Computed values

r2SCAN+D4 run on cubic mercury difluoride finished: theoretical density = 9.35 g/cm^3, decomposition energy (negative if stable) = -223 meV atom⁻¹